First-principles data

gaseous VBr3; PBE0-D3(BJ); shortest V–Br bond distance between the central atom and a ligand: 2.289 Å; longest V–Br coordination distance at the V center: 2.301 Å; intrinsic atomic orbital charge on the central V: 1.10 e; QTAIM atomic charge q(V) at the central atom: 1.56 e